Simulation summary

Calculations on the neutral point defect V_Zr in Hf2ZrC3 [P-3m1] (24-atom cell) with r2SCAN+SOC yield a DOS near E_F (about ±0.4 eV) of 0.281 states/eV per atom.

Calculations on substitutional boron on the copper site (site 3 of 3) in hexagonal CuO (cupric oxide) [P6_3mc, #186] (1 out of 18) with DFT-LDA yield a DOS near E_F (about ±0.4 eV) of 1.022 states/eV per atom, a spin polarisation near the Fermi level of -0.78 %, a net spin magnetisation per cell of 0.311 μ_B and a largest local spin magnetic moment μ_spin of 0.032 μ_B.

With GGA-PBE, we obtain for the neutral point defect V_Ge (6-fold site) in TiReGe [P31m] (27-atom cell) a DOS near E_F (about ±0.4 eV) of 0.599 states/eV per atom.

Calculations on Ga [Fm-3m] with rVV10 yield a DOS near E_F (about ±0.4 eV) of 0.390 states/eV per atom.

With GGA-PBEsol, we obtain for La4MnFe3Si4 [I-42m] a DOS near E_F (about ±0.4 eV) of 0.918 states/eV per atom, a spin polarisation near the Fermi level of -22.70 %, a largest local spin magnetic moment μ_spin of 1.430 μ_B and a mixing energy relative to LaFeSi and LaMnSi in the P4/nmm structure of 7.255 meV/atom.

Calculations on the point defect Cl_S (site 4 of 7) in W2V2S7Se [Pm] (14.3% Cl) with PBE+D3(BJ) (remark: doubtful) yield a DOS near E_F (about ±0.4 eV) of 0.264 states/eV per atom.

With GGA-PBEsol, we obtain for Mg7La [P4/mmm] (under +2% of biaxial strain in the (001) plane) a DOS near E_F (about ±0.4 eV) of 0.536 states/eV per atom.

Calculations on the point defect Ag_Au (next to 2 Au, 3 In and 4 Sn) in Au4In3Sn [Pmm2] (25% Ag) with revPBE yield a DOS near E_F (about ±0.4 eV) of 0.355 states/eV per atom.

Calculations on HfSiO [P4/nmm] with DFT-LDA yield a DOS near E_F (about ±0.4 eV) of 0.187 states/eV per atom.

With GGA-PBEsol, we obtain for BaSrPt2Sb6 [C2] a DOS near E_F (about ±0.4 eV) of 0.455 states/eV per atom.

Calculations on In3GaN3As [Pm] with r²SCAN yield a DOS near E_F (about ±0.4 eV) of 0.090 states/eV per atom.

With r2SCAN+rVV10, we obtain for ThCr2Si2-type BaPd2As2 [I4/mmm] a DOS near E_F (about ±0.4 eV) of 0.461 states/eV per atom.

With r²SCAN, we obtain for the neutral point defect Ta_i in ordered TaAs0.5P0.5 [Imm2] (36-atom cell) a DOS near E_F (about ±0.4 eV) of 0.279 states/eV per atom.

With r²SCAN, we obtain for the neutral point defect V_Ca in CaAg [Cmcm] (24-atom cell) a DOS near E_F (about ±0.4 eV) of 0.495 states/eV per atom.

Calculations on MoSi4C5 [R3m] with GGA-PBE (remark: doubtful: the average over energy may be far from the value at the Fermi level itself, and can even change the other way) yield a DOS near E_F (about ±0.4 eV) of 0.188 states/eV per atom.

With GGA-PBEsol, we obtain for Pt5AgCu3Al3 [P2/m] a DOS near E_F (about ±0.4 eV) of 0.220 states/eV per atom.

With r2SCAN+rVV10, we obtain for the neutral point defect O_i in KSb2 [Fd-3m] (24-atom cell) (remark: doubtful: the k-mesh, or the interpolation on it, may be too coarse) a DOS near E_F (about ±0.4 eV) of 0.257 states/eV per atom.

Calculations on the point defect Se_P in SrCuP [P63/mmc] (1 in 8) with revPBE (remark: doubtful) yield a DOS near E_F (about ±0.4 eV) of 0.212 states/eV per atom.

Calculations on the point defect Si_Al in C11b Cr2Al (20% Si) with LAK yield a DOS near E_F (about ±0.4 eV) of 0.658 states/eV per atom.

Calculations on a neutral O vacancy in InLiO [P4/mmm] (under -1.5% of biaxial strain in the (001) plane (on the ordered crystal's own axes), 24-atom cell) with DFT-LDA yield a DOS near E_F (about ±0.4 eV) of 0.173 states/eV per atom.

Calculations on Li2NiIn [F-43m] with GGA-PBEsol yield a DOS near E_F (about ±0.4 eV) of 0.435 states/eV per atom.

With WC, we obtain for TaP2 [I4/mmm] a DOS near E_F (about ±0.4 eV) of 0.374 states/eV per atom.

Calculations on C15 CaIr2 with GGA-PBE yield a DOS near E_F (about ±0.4 eV) of 0.877 states/eV per atom.

With r²SCAN, we obtain for Be2Ir4GaAl [R-3m] a DOS near E_F (about ±0.4 eV) of 0.270 states/eV per atom.